* SnSr3Ge2F18 in R32, No. 155: SevenNet-l3i5+D3(BJ) (machine-learned potential) mean atomic volume 16.1 A^3/atom
* Ga3InAsSb3 in R3m, No. 160, neutral interstitial hydrogen (H_i), 32-atom supercell: hybrid DFT (HSE06) DOS near EF (about ±0.4 eV) 0.096 states/eV per atom
* Sn5InAu4 in C2/m, No. 12, lithium-for-gold substitution (LiAu) (next to 2 In and 4 Sn), 1 in every 20 substituted: PET-OMat-S (machine-learned potential) ΔE_sub 0.11 eV
* Ti5Ru3 in P4/mmm, (110) surface, 8.6 Å film: SOGGA (remark: doubtful: it includes the strain energy of another functional's geometry) E_surf 2.56 J m-2
* Zn2Ni3Mn in P-3m1, No. 164, (10-10)-oriented surface, 10.4 Å thick film: hybrid DFT (HSE06) (remark: doubtful: it includes the strain energy of another functional's geometry) E_surf 1.89 J m-2
* Ni2PtCo3FeMn in P2/m, No. 10: DFT (r2SCAN) theoretical density 10.46 g cm⁻³, avg. NN distance rNN 2.501 Å, a 5.266 Å, lattice parameter b 3.395 Å, lattice parameter c 5.328 Å, interaxial angle β in the conventional cell 90.64 °
* ScSbSe2Te in P1, No. 1, neutral scandium vacancy (VSc) (next to 3 Se and 3 Te), 40-atom supercell: optB86b-vdW calculated maximum gap around the Fermi energy 0.260 eV, calculated occupied-unoccupied gap 0.000 eV
* Sn2GeS3Se3 in P3m1, No. 156, neutral germanium on the tin site (GeSn) (site 2 of 2), 36 atoms per supercell, pure elements as reference: optB88-vdW defect formation enthalpy ΔHf 0.55 eV
* SnGe5 in P-3m1, neutral Sn vacancy, 36-atom cell: r2SCAN+SOC DOS near EF (about ±0.4 eV) 0.168 states/eV per atom
* ZnRu4Ti3 in R-3m, No. 166, (11-20)-oriented surface, 8.6 Å thick film: PET-MAD-S 1.6 (machine-learned potential) E_surf 2.63 J m-2
* Sr2SbBr in R-3m, No. 166, (11-20)-oriented surface, 9.5 Å thick film: hybrid DFT (HSE06) E_surf 0.54 J m-2
* CaMgCu in Pbcm, Al substituting for Mg, 1 in 8: DFT (PBEsol) DOS near EF (about ±0.4 eV) 0.515 states/eV per atom